First-principles data

r²SCAN run on NiSi (nickel monosilicide) [Pnma, No. 62], MnP-type, b < a < c, (100)[010] shear, all other stress components relaxed (remark: this method missed its lab check; not well converged with the k-mesh, so an early peak may not be real) finished: ideal shear strength (first peak of the true stress) = 13.6 GPa, ratio of the ideal strength to the shear modulus = 0.097
GGA-PBEsol run on InP (indium monophosphide) [F-43m, No. 216], ordered alloy with Ga substituting for 1 of 8 In atoms, In7GaP8 (F-43m), uncharged cell, pure shear stress on (111) along [11-2], other stresses zero (remark: not checked against measurements; earlier instabilities weren't tested) finished: ideal shear strength (first peak of the true stress) = 4.15 GPa, engineering shear strain at the peak stress = 31.5 %, change in the ideal shear strength from the pure host's = 4.4 %
RPBE run on Si (elemental silicon) [Fd-3m, No. 227], pure shear stress on the (111) plane in the [1-10] direction (remark: the same calculation in r2SCAN missed its lab check) finished: ideal shear strength (first peak of the true stress) = 8.80 GPa
HSE06 on r²SCAN geometries run on LiTaO3 (lithium metatantalate) [R3c, No. 161], LiNbO3-type phase, under pure shear stress on (0001) along [2-1-10] (remark: the same calculation in r2SCAN missed its lab check) finished: ideal shear strength (estimated at r2SCAN's peak strain) = 8.59 GPa
HSE06 on r²SCAN geometries run on GaN (gallium mononitride) [P63mc, No. 186], ordered alloy with Al substituting for 1 of 8 Ga atoms, wurtzite-type, uncharged Ga7AlN8 cell in space group P3m1, under pure shear stress along [-12-10] on (10-10), remaining stresses relaxed (remark: not checked against measurements; earlier instabilities weren't tested) finished: ideal shear strength (estimated at r2SCAN's peak strain) = 21.0 GPa
r²SCAN run on Rh (elemental rhodium) [Fm-3m, No. 225], pure shear stress on the (110) plane in the [001] direction (remark: this method missed its lab check; run without spin, though a magnetic state lies lower at the highest stress; in r2SCAN an instability sets in before the peak) finished: ideal shear strength (first peak of the true stress) = 32.9 GPa, ratio of the ideal strength to the shear modulus = 0.166
optB88-vdW run on C (carbon) [P63/mmc, No. 194], graphite-like structure, under pure shear stress on (0001) along [2-1-10] (remark: the same calculation in r2SCAN+rVV10 missed its lab check; so low a stress is rough, and there may be a later peak) finished: ideal shear strength (first peak of the true stress) = 0.22 GPa
RPBE run on RuAl [Pm-3m], in shear on (001) along [100], other stresses relaxed (remark: the same calculation in r2SCAN missed its lab check; in r2SCAN an instability sets in before the peak) finished: ideal shear strength (first peak of the true stress) = 20.7 GPa